| formula | space group | case | functional | remark | hole effective mass m<sub>h</sub>* harmonically averaged over directions [m₀] |
|---|---|---|---|---|---|
| WMo<sub>3</sub>S<sub>3</sub>Te<sub>5</sub> | No. 6 | at 4 GPa | rev-vdW-DF2 | doubtful | 1.917 |